DFT results

Within HSE06, a Co dopant on an Al site in AlN (aluminum nitride) (charge -2, spin 1, about C1 symmetry, nucleus: N with 3 Al at 1.81 Å and 1 Co at 2.14 Å, 2.14 Å from the atom with the most spin) is found to have a ¹⁴N principal hyperfine coupling constant (smallest in magnitude) of 1.61 MHz, a ¹⁴N principal hyperfine coupling constant (middle by magnitude) of 1.91 MHz, a largest-magnitude principal value of the ¹⁴N hyperfine tensor of 3.54 MHz and a core contribution to A<sub>iso</sub>(¹⁴N) of 0.00 MHz.